We ran r²SCAN on Ca2RhIrSn4 [Amm2] and found that its mean ε2 over 800–2500 nm (interband only, no Drude term) is 25. When Ir2ZnB (iridium zinc boride) [P63/mmc] is calculated with r²SCAN, the mean ε2 over 800–2500 nm (interband only, no Drude term) is 17. We ran r²SCAN on ErRu2Ge2 [I4/mmm] and found that its mean ε2 over 800–2500 nm (interband only, no Drude term) is 22. When intermetallic V4MnGa [P4/mmm] is calculated with r²SCAN, the mean ε2 over 800–2500 nm (interband only, no Drude term) is 34. When LaScPd5Si2 (lanthanum scandium palladium silicide) [P4/mmm] is calculated with r²SCAN, the mean ε2 over 800–2500 nm (interband only, no Drude term) is 38. We ran r²SCAN on Au8Si (gold silicide) [I4/mmm] and found that its mean ε2 over 800–2500 nm (interband only, no Drude term) is 50. We ran r²SCAN on Hf3Zr3PtBi2 [P-62m] and found that its mean ε2 over 800–2500 nm (interband only, no Drude term) is 30. When intermetallic Hf4In5Al [P4/m] is calculated with r²SCAN, the mean ε2 over 800–2500 nm (interband only, no Drude term) is 31. We ran r²SCAN on ScTiAs2 [R-3m] and found that its mean ε2 over 800–2500 nm (interband only, no Drude term) is 16. We ran r²SCAN on intermetallic HfZrRh [Cmcm] and found that its mean ε2 over 800–2500 nm (interband only, no Drude term) is 38. When intermetallic Zr2Rh2Zn [Immm] is calculated with r²SCAN, the mean ε2 over 800–2500 nm (interband only, no Drude term) is 36. We ran r²SCAN on ZrRuPt2 [P4/mmm] and found that its mean ε2 over 800–2500 nm (interband only, no Drude term) is 36. We ran r²SCAN on Ti4BN2 [Cmcm] and found that its mean ε2 over 800–2500 nm (interband only, no Drude term) is 38. When intermetallic Cu9Ag [Pmmm] is calculated with r²SCAN, the mean ε2 over 800–2500 nm (interband only, no Drude term) is 3.7. When intermetallic Sc4AgGa2Al [R-3m] is calculated with r²SCAN, the mean ε2 over 800–2500 nm (interband only, no Drude term) is 22. When intermetallic MnFe2Ir [P4/mmm] is calculated with r²SCAN, the mean ε2 over 800–2500 nm (interband only, no Drude term) is 34.